Q: What does BLYP give for trigonal Zr2TiO6 (space group P-3m1) (at 3 GPa)?
A: The calculated energy gap is 1.97 eV.

Task: estimate the DFT-PBE result for Os3Si (space group Fm-3m) (on the lattice of Mo3Si).
Answer: calculated energy gap 0.00 eV